Calculations on Fe7Co4Ni3 in Pm with PBEsol yield a formation energy of 0.02 eV per atom.